Simulation summary

formula, case, method, remark, Δ[E_vac(+P face) − E_vac(−P face)] on doping [eV]
"freestanding (001)-oriented HfO2 thin film 6 cation layers thick, cut from the ferroelectric orthorhombic Pca2_1 phase", "polar axis c, 1×2 cell, with 2 × (OH⁻ added on the positive face and H⁺ added on the negative face), doped with 1 Y for Hf and 1 interstitial H per 52 Å² cell, dopants in the outermost cation layer at the polarization's negative face", LDA on r2SCAN+rVV10 geometries, not checked against measurements; sensitive to the arrangement of H, 0.16